DFT results

When a substitutional Ti impurity at the Al site paired with an interstitial H atom (Ti<sub>Al</sub>–H<sub>i</sub>) in wurtzite aluminum nitride [P6<sub>3</sub>mc, no. 186] (charge +1, spin 1/2, about Cs symmetry, nucleus: Al with 4 N at 1.89 to 1.90 Å, 3.2 Å from the atom with the most spin, mean of 2 alike) is calculated with HSE (remark: this charge is never the stable one; the isotropic part lacks core polarization), the isotropic ²⁷Al HFCC is 3.54 MHz and the ²⁷Al anisotropic hyperfine constant b (A∥ = a + 2b) is 0.66 MHz. When a substitutional Mg impurity at the Al site paired with a substitutional Y impurity at the Al site (MgAl–YAl) in α-aluminum oxide [R-3c, no. 167] (charge +1, spin 1, about C1 symmetry, nucleus: Al with 6 O at 1.80 to 2.13 Å, 2.13 Å from the atom with the most spin) is calculated with DD-PBE0 on HSE06 geometries (remark: the isotropic part lacks core polarization), the isotropic ²⁷Al HFCC is -12.9 MHz and the ²⁷Al anisotropic hyperfine constant b (A∥ = a + 2b) is -0.26 MHz.